Simulation summary

crystal, symmetry, case, functional, atomic volume [Å3/atom]
tetragonal GaBP2, P-4m2, at 15 GPa, PET-OMat-S (machine-learned potential), 14.2